rhombohedral gallium aluminum nitride (Ga2Al3N5) in R3m, rhombohedral, under 4 GPa pressure; r2SCAN; change in volume -1.864 %
monoclinic scandium indium tungsten nitride (ScInW2N6) in Pm, monoclinic, -3% equibiaxial strain in (100), other strain components zero; HSEsol (remark: without LO-TO splitting); highest zone-center phonon 1052 cm-1